First-principles data

## Si dangling bond (backed by two N and one O) with added Br near the interface of SiO2 on Si3N4, 0.7 angstroms inside the Si3N4 (amorphous) from interface 2
DFT (r2SCAN) results
remark: one site in one model; the site was built around H, so may be tight; a lower structure may be missing; not checked against measurements
passivation reaction energy (negative if exothermic) exchanging atoms with Br2 molecules (Fermi level at mid-gap of amorphous Si3N4): -2.15 eV
passivation reaction energy (negative if exothermic) from HBr, releasing 1/2 H2 (Fermi level at mid-gap of amorphous Si3N4): -1.62 eV